First-principles data

## indium gallium zinc oxide InGaZnO4 (space group P2/m, monoclinic), O self-interstitial (O_i), Ga and Zn ordered in rows, charge 0, on the O site with 1 Ga at 1.94 Å and 3 In at 2.21 to 2.23 Å, atom: O with 1 O at 1.45 Å, 1 Ga at 1.90 Å and 1 In at 2.17 Å, part of the defect
r2SCAN ΔSCF results
remark: such values missed their lab check
O 1s XPS chemical shift vs. the mean of all oxygen sites in the defect-free crystal: 1.75 eV
initial-state O 1s binding-energy shift with respect to the O site average in the pristine crystal: 1.37 eV
final-state term of the O 1s CLS (referenced to the mean of all O sites in the defect-free bulk): 0.38 eV